At the a fit to the RPA's screening (on r2SCAN's bands) level, orthorhombic HgCdSeS [I2₁2₁2₁] shows a range-separation parameter μ of 1.18 Å⁻¹. At the hybrid DFT (HSE06) level, monoclinic Sc₄Se₅S [C2/m] shows a calculated direct gap Eg^dir of 0.59 eV, a calculated fundamental gap including spin–orbit effects of 0.40 eV, a crystal density of 4.24 g/cm3 and a ΔE vs. competing phases of 97 meV/atom. According to DFT (r2SCAN), the (110) surface of BaPtGe [P213] has a workfunction of 2.2 eV. At the the study of doping limits (r2SCAN+rVV10, against HSE06's band edges) level, tetragonal Zn₂GeSe₄ [I4̄] shows a p-type Fermi-level pinning energy above the valence-band maximum of 0.27 eV, an n-type doping limit below the conduction band minimum of 0.29 eV and a min(n-type doping limit below CBM, p-type doping limit above VBM) of 0.27 eV.